According to r2SCAN+D3(BJ)-ATM, C28H12F4N4O2S2 (P-1) (remark: doubtful) has a reciprocal of the direction-averaged inverse hole effective mass of 1.729 m_0. According to r²SCAN, BiIn2LaSe4 (P2/m) (remark: doubtful: the gap is so narrow that the bands may be inverted) has a reciprocal of the direction-averaged inverse hole effective mass of 0.331 m_0. According to mBJ, InAl3As3Bi (Amm2) has a reciprocal of the direction-averaged inverse hole effective mass of 0.199 m_0. According to rVV10, C3HClTe3 (P21/c) has a reciprocal of the direction-averaged inverse hole effective mass of 1.156 m_0. According to GGA-PBEsol, YbNaCs2Cl6 (Fm-3m) ((001) in-plane biaxial strain of -2.4%) (remark: doubtful) has a reciprocal of the direction-averaged inverse hole effective mass of 1.551 m_0. According to HSE, WMoZrO8 (Cm) (+1.5% [010] uniaxial strain) (remark: doubtful) has a reciprocal of the direction-averaged inverse hole effective mass of 1.848 m_0. At the r²SCAN level, Rb2Al2BiAsH2 (Pm) (-1.6% uniaxial strain along [010]) (remark: doubtful) shows a reciprocal of the direction-averaged inverse hole effective mass of 0.282 m_0. According to WC, Ta2O5 (tantalum pentoxide) (C2/m) ((010) in-plane biaxial strain of -1.5%) has a reciprocal of the direction-averaged inverse hole effective mass of 1.237 m_0.